According to r2SCAN+rVV10, a rhombohedral AgScO2(0001)/triclinic Nb2Se9(010) stack has a work of separation of 1.19 J/m², a shortest distance across of 1.89 Å and an interface dipole of -1.76 eV.

According to r2SCAN+rVV10 with HSE06 band edges, the zinc-blende BeTe(100)/tetragonal BaWO4(001) interface has a valence offset (film less substrate) of 4.68 eV and a conduction offset (film less substrate) of 0.849 eV.